{"compound": "Sr2Y2CP2", "space_group": "P-6m2", "system": "neutral Y vacancy (3-fold site), 28-atom cell", "method": "PBEsol", "D(E) averaged from about 0.4 eV below to about 0.4 eV above EF [states/eV per atom]": 0.375}